Simulation summary

Crystal; Symmetry; System; Method; Remark; Result
CaGeO3 wollastonite; P-1; Sb on Ge's site, site 2i at 0.23 0.11 0.32, in the growth that favours it most; r²SCAN with HSE06 band edges; -; E_form (EF at midgap) 1.42 eV
CaZn3O4; Cm; La on Ca's site, in the growth that favours it most; r²SCAN with HSE06 band edges; further charges may be stable; formation energy at the VBM for charge state 0 0.85 eV
Pd₂Cu₃Au; Cmmm; -; r²SCAN; -; "gold electric field gradient (Vzz) 12.2 ×10²¹ V/m²; asymmetry parameter η of the Au EFG tensor 0.07"
K₂Al₂Sb₂O₇; P3̄m1; temperature: 300 K; r²SCAN; -; cutoff frequency for 90% of the phonon heat transport 177 cm⁻¹
AgBiAuSe3; P21/m; -; r²SCAN+rVV10; -; "gold electric field gradient (Vzz) -28.3 ×10²¹ V/m²; asymmetry parameter η of the Au EFG tensor 0.75; absolute value of the nuclear quadrupole coupling constant of gold 375 MHz; maximum gold nuclear quadrupole resonance (NQR) frequency 204 MHz"
CoRuRh₂; Pmmm; -; r²SCAN + SOC; -; "local orbital moment on Rh for spin quantisation along the a axis -0.002 μ_B; Rh orbital magnetic moment (spin quantization axis along b) 0.010 μ_B"
Sb (0001) on rock salt-structured LiCl (001); -; -; r²SCAN+rVV10; -; interfacial distance 3.31 Å
ordered Ba₂.₅Sr₀.₅Pt₂; C2/m; -; r²SCAN; -; "strontium electric field gradient (Vzz) 0.19 ×10²¹ V/m²; asymmetry parameter η of the Sr EFG tensor 0.78; absolute value of the nuclear quadrupole coupling constant of strontium 1.37 MHz; maximum strontium nuclear quadrupole resonance (NQR) frequency 0.217 MHz"
YMgPt₂Ga₂; P3̄m1; -; r²SCAN; -; "platinum electric field gradient (Vzz) 24.3 ×10²¹ V/m²; asymmetry parameter η of the Pt EFG tensor 0.00"
MgIrP; P2₁/c; -; r²SCAN; -; "iridium electric field gradient (Vzz) 5.95 ×10²¹ V/m²; asymmetry parameter η of the Ir EFG tensor 0.88"
Co₂Ni₉Ir; P4/mmm; -; r²SCAN; -; "absolute value of the nuclear quadrupole coupling constant of iridium 65.0 MHz; maximum iridium nuclear quadrupole resonance (NQR) frequency 32.5 MHz"
MgPtZn₂; Pnma; -; r²SCAN; -; "platinum electric field gradient (Vzz) 17.2 ×10²¹ V/m²; asymmetry parameter η of the Pt EFG tensor 0.62"